DFT-r2SCAN predicts that CsTl4F5 in I4/mmm has a volume of 23.3 Å³/atom.